At the DFT-r2SCAN level, ZrNbGa2Al2 (space group C2/m) shows a calculated band gap Eg of 0.0 eV.
According to DFT-r2SCAN, the Co-Ni compound Co₁₇Ni₁₂ (space group I4̄3m) has a formation enthalpy of 0.1 eV/atom.
According to DFT-r2SCAN, Ta4AlSiB4 (space group P2/c) has a magnetization M of 0.0 μB per atom.
At the DFT-HSE06 level, the palladium platinum selenide PdPtSe₂ (space group P4₂/m) shows a calculated lowest direct bandgap of 0.85 eV and a calculated fundamental gap including spin–orbit effects of 0.60 eV.
At the DFT-r2SCAN level, the yttrium gallium silicide Y₂GaSi (space group P2₁/m) shows a formation enthalpy of -0.9 eV/atom.
At the DFT-r2SCAN level, a neutral vacancy on the Cd sublattice (VCd) in cadmium tin selenide CdSnSe₂ (space group Cmc2₁) (Cd-rich growth conditions) shows a formation energy of 2.8 eV.
At the DFT-HSE06 level, the indium hafnium oxide In₄Hf₃O₁₂ (space group P1̄) shows a calculated lowest direct bandgap of 4.32 eV, a crystal density of 8.46 g/cc and an energy relative to the most stable decomposition products of 58 meV atom⁻¹.
At the r2SCAN+rVV10 level, the cerium thorium carbide CeTh₃C₄ (space group P4/mmm) shows a magnetization M of 0.0 μB per atom.
According to DFT-r2SCAN, the barium cobalt silicide BaCo₂Si₂ (space group I4/mmm) has a crystal density of 5.53 g/cc, an atomisation energy per atom of 4.57 eV/atom and a DOS(EF) of 0.294 per eV per atom.
At the vdW-DF-cx level, the tungsten molybdenum silicide WMo₂Si (space group P4₂/mmc) shows a magnetization M of 0.0 μB per atom.
According to DFT-HSE06, the rubidium zinc antimonide RbZnSb (space group P4/nmm) has a calculated band gap Eg of 0.0 eV.
At the DFT-r2SCAN level, Bi₂PbSr₂Si₃O₁₂ (space group P1̄) shows an elastic shear modulus of 35 GPa and a tensile modulus of 87 GPa.
At the HSEsol level, zinc-blende CdSe shows a formation enthalpy of -0.7 eV/atom. In the lab, CdSe (P63mc) shows a formation enthalpy of -144.8 kJ/mol, or -0.7504 eV/atom.
According to r2SCAN disordered spins, the Co-Pd-Pt compound Co₂Pd₂Pt (space group I4/mmm) (transition: Curie) has a mean-field Curie temperature from disordered local moments of 1012 K.
According to derived from HSE06, and from the study of doping limits (r2SCAN, against HSE06's band edges), ErVO4 (space group I41/a) has a separation of the n-type and p-type Fermi-level pinning energies of 3.35 eV.
According to r2SCAN+rVV10, the silver aluminum fluoride AgAlF₆ (space group R3̄) has a maximum atomic magnetic moment μ_max of 1.01 Bohr magnetons, a saturation magnetisation μ_0M_s of 0.26 T and a ferromagnetic stabilization energy relative to the lowest competing magnetic order of 5 meV per magnetic atom.